Simulation summary

At the DFT (r2SCAN) level, SrNi3 (space group Pmmn, orthorhombic) shows a N_4d(EF) of Sr in states/(eV·Sr atom) of 0.18 and a N_3d(EF) of Ni in states/(eV·Ni atom) of 0.73.